Computed values

Crystal	Space group	System	Functional	Remark	Result
Cu4SiP8	I4_1/a	C substituting for P (CP), Wyckoff site 16f, x = 0.15, y = 0.48, z = 0.1, optimal growth conditions for forming this defect	r²SCAN with HSE06 band edges	-	E_form (EF at midgap) 1.53 eV
high-temperature germanium(IV) selenide	-	(011) face, top layer 2 Se, then Se, Se, Ge and 2 Ge	r²SCAN+rVV10	-	tensile surface stress τ averaged over in-plane directions 0.0 N/m
CaCo2O4	Pnma	N on O's site, site 4c at 0.08 0.25 0.57	r²SCAN with HSE06 band edges	further charges may be stable	no. of unpaired electrons for defect charge 0 1; no. of unpaired electrons for defect charge -1 0.00
HfO2 (hafnium dioxide)	-	V_Hf-mediated Mg_Hf diffusion, monoclinic, net charge -6	hybrid DFT (HSE06)	The guest and the vacancy have formal charges of one sign, so they may repel, and be kept together only by the definition; this method missed its lab check	energy barrier to migration along [0 0 1] 2.13 eV
Pd8Co	I4/mmm	(100) face, top layer half a plane of CoPd2, then 3 Pd	DFT (r2SCAN)	-	tensile surface stress τ averaged over in-plane directions 1.8 N/m
MnZnSiO4	Cmcm	(110) face, top layer half a plane of Mn, then 3 O, from the bulk band edges	hybrid DFT (HSE06)	-	electron affinity (EA) 1.74 eV
Ru5Mg2B4	Pbam	neutral Mg-site vacancy (VMg), Mg-rich growth conditions	DFT (r2SCAN)	-	formation energy without structural relaxation 3.18 eV; ΔM_net 0.0 Bohr magnetons
Cu(C4H4N2)(SCN)	P2_1	Si substituting for N (SiN), 2a (0.23, 0.88, 0.29)	DD-RSH-CAM	-	(0/+1) donor level above the valence band 0.88 eV; donor ionization energy (0/+1) 3.25 eV; acceptor ionization energy (−1/0) 1.88 eV; (−1/0) acceptor level below the conduction band 2.25 eV
WS1.256O0.744	R3m	random alloy	hybrid DFT (HSE06)	-	calculated bandgap 1.75 eV
Co2Y3	Pnnm	(110) face, top layer Y, then Y	DFT (r2SCAN)	-	work function φ 2.79 eV
ThNI (thorium nitride iodide)	P4/nmm	I-site vacancy (VI)	r²SCAN+rVV10 with HSE06 band edges	further charges may be stable	ZPL position for hole capture by a center of charge 0 2.73 eV; lattice relaxation energy for hole capture by the 0 charge state 0.48 eV; mean phonon energy of the q → q + 1 hole-capture transition with q = 0 44 meV; Huang–Rhys factor S (lower bound, hole capture, q = 0) 10.9; classical activation barrier to radiationless hole capture at a centre of charge 0 2.60 eV; Eem (radiative h⁺ capture, initial charge 0) 2.24 eV
Mg2TeSe	I-42d	antisite Te on the Se sublattice (TeSe)	r²SCAN+rVV10 with HSE06 band edges	-	luminescence band width at room temperature for capture of an electron by the defect with charge +1 0.35 eV
V3GaNiSe8	R3m	(10-11) face, top layer V, then 3 Se and, on the other side, top layer Ga, then 4 Se	DFT (r2SCAN)	-	average surface formation energy 0.60 J/m^2; mean direction-averaged surface stress (tensile positive) -0.2 N/m
Ag2BaSiSe4	I-42m	(001) face, top layer half a plane of Ag, then 2 Se	r²SCAN+rVV10	-	surface formation energy 0.46 J/m^2
AlCuNi2	P4/mmm	(111) face, top layer AlCuNi2, then AlCuNi2	DFT (r2SCAN)	-	tensile surface stress τ averaged over in-plane directions 2.3 N/m
TaS3 (tantalum trisulphide)	C2/m	(20-1) face, top layer 2 S, then Ta, S, S, S and S and, on the other side, top layer S, then S, Ta, S, S and Ta	r²SCAN+rVV10	-	average surface formation energy 0.45 J/m^2; mean direction-averaged surface stress (tensile positive) 0.5 N/m
Au3Rb3Sb2	R-3m	(01-12) face, top layer half a plane of RbAu, then Rb	r²SCAN+rVV10	-	outward shift δz of outer Au atoms with respect to mid-slab -0.06 angstrom; outward shift δz of outer Rb atoms with respect to mid-slab -0.25 angstrom
RuCuF6	P-1	(1-11) face, top layer half a plane of F, then 2 F and CuRu, from the bulk band edges	hybrid DFT (HSE06)	-	electron affinity (EA) 5.93 eV
Mn2S3	R-3	(11-26) surface, ending in 3 S over 4 Mn	DFT (r2SCAN)	-	work function φ 5.42 eV
Cd0.25Zn0.75GeAs2	I-42d	random alloy	r²SCAN+rVV10	-	ΔE_mix 6.4 meV/atom; ΔH_mix/[x(1 − x)] 0.136 eV per shared site; D_calc 5.43 g/cm^3; excess volume relative to Vegard's law 0.0 %
Ir3InBa4O12	C2/m	(001) face, top layer In, then O	DFT (r2SCAN)	-	work function φ 4.88 eV
Y3LaS6	P2_1/m	(30-1) face, top layer S, then 2 S	DFT (r2SCAN)	-	occupied surface-state energy referenced to the valence band top 0.49 eV; bulk CBM minus lowest unoccupied surface-state energy 0.21 eV; tensile surface stress τ averaged over in-plane directions 1.0 N/m
alpha-Bi2O5Se	-	H at an interstitial site (H_i)	r²SCAN+rVV10 with HSE06 band edges	-	(−1/+1) transition level above the valence band 2.88 eV; (−1/+1) transition level below the conduction band 1.18 eV
alpha-aluminium oxide	R-3c	defect pair of La substituting for Al and Zn substituting for Al (LaAl–ZnAl)	DFT (r2SCAN)	-	(0/+1) donor level above the valence band 0.22 eV; acceptor ionization energy (−1/0) 1.09 eV